PET-OMat-S (machine-learned potential) run on CoNiSi (F-43m) finished: atomic volume = 12.8 Å³ per atom
DFT (PBE) run on TiSi2O6 (C2), -0.75% biaxial strain in the (001) plane finished: cell length a = 9.408 angstrom, cell length b = 5.021 angstrom, unit cell dimension c = 5.783 angstrom, density ρ = 2.432 g/cm³, average nearest-neighbor distance = 1.653 angstrom, shortest bond length from O to its first coordination sphere = 1.631 angstrom